Computed values

- cubic perovskite STO, Zn dopant on a Ti site (ZnTi): DD-RSH-CAM (remark: this charge state isn't settled) nearest-neighbour Zn–O distance, charge state +2 1.93 Å, displacement of Zn from the lattice site in charge state +2 0.21 Å